Simulation summary

1. Ag1 Mg5 Rh1 [P4/mmm]: HSE06 hybrid DFT calculated electronic band gap 0.00 eV
2. HfWO5 [C2/m]: HSE06@PBE calculated electronic band gap 3.77 eV
3. Ca4 S1 Se3 [R-3m]: r2SCAN meta-GGA calculated electronic band gap 2.52 eV
4. Au5 In1 [R32]: HSE06 hybrid DFT calculated electronic band gap 0.00 eV
5. Rb2CdGeSe4 [I-4], +1.5% shear strain between [100] and [001]: r2SCAN0 calculated electronic band gap 3.39 eV
6. Bi2Sb2SeTe5 [Cm], +1.5% shear strain between [100] and [010]: rev-vdW-DF2 calculated electronic band gap 0.15 eV
7. Al7 P4 Sb3 [R3], (11-20) plane strained biaxially by -2%: TPSSh calculated electronic band gap 1.57 eV
8. Ti3Cu [Pm-3m], +1% biaxial strain in the (110) plane: WC calculated electronic band gap 0.00 eV
9. S4 Se1 Te3 W4 [Cm], ε_[010] = -2.4%, uniaxial: r2SCAN+rVV10 calculated electronic band gap 0.00 eV
10. Al3 As5 Ga4 N2 [Imm2]: PBE0 calculated electronic band gap 1.22 eV
11. As1 Ga2 In2 P3 [R3m]: DFT (PBEsol) calculated electronic band gap 0.46 eV
12. C18H4Cl4As4S4 [P-1], ε_[001] = -3%, uniaxial: DFT-LDA calculated electronic band gap 0.66 eV
13. C4H7I2NS2 [Cc], under 10 GPa pressure: HISS calculated electronic band gap 3.46 eV
14. K3NaAu2Sb2 [Pm]: r2SCAN meta-GGA calculated electronic band gap 0.97 eV
15. HfTiGe2O8 [I-4], -1.6% biaxial strain in the (001) plane: r2SCAN meta-GGA calculated electronic band gap 3.17 eV
16. Al1 Ga2 In5 N8 [P3m1]: HSE06 hybrid DFT calculated electronic band gap 1.28 eV